First-principles data

a free-standing (100) film of 4 cation layers cut from monoclinic (P21/c) ZrO2 (bare) was studied in r2SCAN+rVV10 (remark: not checked against measurements), where its average Bader charge per cation in cation layer 1 from each surface, both sides averaged equals 2.58 e and its average Bader charge per cation in cation layer 2 from each surface, both sides averaged equals 2.66 e. a freestanding (111)-oriented HfO2 thin film 8 cation layers thick, cut from the ferroelectric orthorhombic Pca2_1 phase (polar axis: c, adsorbed H2O: 4 per face, cell area: 45 Å²) was studied in r2SCAN+rVV10 (remark: not checked against measurements), where its ⟨q_Bader⟩ of cations in cation layer 1 (numbered from the surface that P points to) equals 2.66 e, its ⟨q_Bader⟩ of cations in cation layer 2 (numbered from the surface that P points to) equals 2.66 e, its ⟨q_Bader⟩ of cations in cation layer 3 (numbered from the surface that P points to) equals 2.66 e, its ⟨q_Bader⟩ of cations in cation layer 4 (numbered from the surface that P points to) equals 2.66 e, its ⟨q_Bader⟩ of cations in cation layer 5 (numbered from the surface that P points to) equals 2.66 e and its ⟨q_Bader⟩ of cations in cation layer 6 (numbered from the surface that P points to) equals 2.66 e. Within r2SCAN+rVV10, a t-Hf0.5Zr0.5O2 (112) slab in vacuum (P42/nmc, 8 cation layers) (Miller indices referred to a 3.6 × 3.6 × 5.2 Å cell, alternating Hf and Zr planes, 3 H2O adsorbed per 37 Å² cell on each surface) (remark: not checked against measurements; it may have no barrier to the lower form; only metastable) is found to have an average Bader charge per cation in cation layer 1 from each surface, both sides averaged of 2.68 e, an average Bader charge per cation in cation layer 2 from each surface, both sides averaged of 2.68 e, an average Bader charge per cation in cation layer 3 from each surface, both sides averaged of 2.68 e and an average Bader charge per cation in cation layer 4 from each surface, both sides averaged of 2.68 e.